Computed values

wurtzite AlN (P63mc), Li on Al's site next to Y on Al's site, charge -1, spin 1/2, about Cs symmetry, nucleus: N with 4 Al at 1.89 to 1.91 Å, 2.95 Å from the atom with the most spin, mean of 2 alike
functional: r2SCAN on HSE06 geometries
remark: in a test radical the isotropic part was over 25% off the all-electron value
¹⁴N isotropic hyperfine coupling constant: 3.33 MHz
¹⁴N anisotropic hyperfine constant b (A∥ = a + 2b): 1.81 MHz

wurtzite GaN, Ca-on-Ga substitution neighboring a Ca-on-Ga substitution, charge -1, spin 1/2, about Cs symmetry, nucleus: N with 4 Ga at 1.93 to 1.96 Å, 2.94 Å from the atom with the most spin, mean of 2 alike
functional: r2SCAN on HSE06 geometries
remark: in a test radical the isotropic part was over 25% off the all-electron value
¹⁴N isotropic hyperfine coupling constant: 4.52 MHz
¹⁴N anisotropic hyperfine constant b (A∥ = a + 2b): 2.79 MHz